First-principles data

- zinc-blende BP (F-43m, no. 216), Er-on-B substitution: r²SCAN shortest Er–P bond length, q = +1 2.41 Å, off-centre displacement of the Er atom at charge +1 0.81 Å, shortest Er–P bond length, q = 0 2.45 Å, off-centre displacement of the Er atom at charge 0 0.81 Å